Zr6RuAs2 (P-62m)
functional: r²SCAN
nearest neighbours (Zr–Ru): 2.64 Å
nearest neighbours (Zr–As): 2.88 Å

HgAu2O4 (I41/a)
functional: r²SCAN
nearest neighbours (Au–O): 2.00 Å
nearest neighbours (Hg–O): 2.43 Å

NaS2Tl (R-3m)
functional: r²SCAN
nearest neighbours (Tl–S): 2.73 Å
nearest neighbours (Na–S): 2.90 Å

Bi2CdEuRb2 (P-4m2)
functional: r2SCAN+rVV10
nearest neighbours (Cd–Bi): 3.18 Å
nearest neighbours (Eu–Bi): 3.18 Å
nearest neighbours (Rb–Bi): 3.83 Å

C18H32N8O6PtS4 (P-1)
functional: r2SCAN+rVV10
nearest neighbours (N–H): 1.01 Å
nearest neighbours (H–C): 1.09 Å
nearest neighbours (C–O): 1.23 Å
nearest neighbours (N–C): 1.33 Å
nearest neighbours (C–S): 1.73 Å
nearest neighbours (Pt–S): 2.33 Å

Br3I4TeV3 (P1)
functional: r2SCAN+U+rVV10
nearest neighbours (V–Br): 2.54 Å
nearest neighbours (V–Te): 2.67 Å
nearest neighbours (V–I): 2.72 Å

Au3Ca2Mg (P-3m1)
functional: r²SCAN
nearest neighbours (Mg–Au): 2.85 Å
nearest neighbours (Ca–Au): 2.97 Å

CuIn2LiSe4 (I-4)
functional: r2SCAN+rVV10
nearest neighbours (Cu–Se): 2.42 Å
nearest neighbours (Li–Se): 2.51 Å
nearest neighbours (In–Se): 2.60 Å

Bi3La8Sn3 (C2)
functional: r2SCAN+rVV10
nearest neighbours (La–Sn): 3.22 Å
nearest neighbours (La–Bi): 3.27 Å

hexagonal indium manganite (P63cm)
functional: r2SCAN+U
nearest neighbours (Mn–O): 1.89 Å
nearest neighbours (In–O): 2.20 Å

LaAg2 (Imma)
functional: r²SCAN
nearest neighbours (Ag–Ag): 2.78 Å
nearest neighbours (La–Ag): 3.29 Å

AsZnZr2 (P21/m)
functional: r²SCAN
nearest neighbours (Zn–As): 2.55 Å
nearest neighbours (Zr–Zn): 2.73 Å
nearest neighbours (Zr–As): 2.76 Å

F5InKLi (C2/c)
functional: r²SCAN
nearest neighbours (Li–F): 1.89 Å
nearest neighbours (In–F): 2.07 Å
nearest neighbours (K–F): 2.58 Å

Ti2FeNiBi2 (I-42d)
functional: r²SCAN
nearest neighbours (Ti–Fe): 2.58 Å
nearest neighbours (Ni–Bi): 2.60 Å

I2PdS6 (P-1)
functional: r2SCAN+rVV10
nearest neighbours (S–S): 2.05 Å
nearest neighbours (Pd–S): 2.30 Å
nearest neighbours (Pd–I): 2.64 Å

CaFeLaO4 (I4mm)
functional: r2SCAN+U
nearest neighbours (Fe–O): 1.93 Å
nearest neighbours (Ca–O): 2.26 Å
nearest neighbours (La–O): 2.31 Å